First-principles data

Task: estimate the GGA-PBEsol result for CoFe [P6̄m2].
Answer: electronic density of states near the Fermi level (within about 0.2 eV) 1.737 states/eV per atom and mean Fermi speed 2.546 10⁵ m/s

Q: What does optB88-vdW give for Al₂Li₃ [R3̄m]?
A: The electronic density of states near the Fermi level (within about 0.2 eV) is 0.193 states/eV per atom.